First-principles data

According to PBE, Cr2PAs (P-6m2) has a magnetic moment per atom of 1.10 μ_B/atom. At the LDA level, rhombohedral NiPSe3 (R3) shows a magnetic moment per atom of 0.00 μ_B/atom. At the r²SCAN level, hexagonal Cs3Fe2F9 (P63/mmc) shows a magnetic moment per atom of 0.71 μ_B/atom. According to r²SCAN+D3(BJ), orthorhombic VOCl (Pmmn) (-2.4% (001) biaxial strain) has a magnetic moment per atom of 0.67 μ_B/atom. According to r²SCAN, tetragonal Co3Ni3Cd2C2 (P4mm) has a magnetic moment per atom of 0.44 μ_B/atom. According to revPBE, tetragonal MnCoPt3Ni3 (P-4m2) has a magnetic moment per atom of 1.15 μ_B/atom. According to LAK, monoclinic Mn3NiCu2Al6 (P2/m) (under an applied pressure of 4.5 GPa) has a magnetic moment per atom of 0.78 μ_B/atom. According to PBEsol, monoclinic KFeSSe (Cc) (+2.4% (001) biaxial strain) (remark: not the ground state) has a magnetic moment per atom of 0.67 μ_B/atom. At the PBE level, orthorhombic Li2RhNi2C2 (Pbam) shows a magnetic moment per atom of 0.00 μ_B/atom. At the PBEsol level, rhombohedral ScBi2FeO6 (R3) ((0001)-plane biaxial strain: +2%, cell clamped out of plane) (remark: not the ground state) shows a magnetic moment per atom of 0.50 μ_B/atom. At the PBE+U level, beta-VSO5 (Pnma) shows a magnetic moment per atom of 0.00 μ_B/atom. According to PBE, a sheet of VCl3 has a magnetic moment per atom of 0.50 μ_B/atom.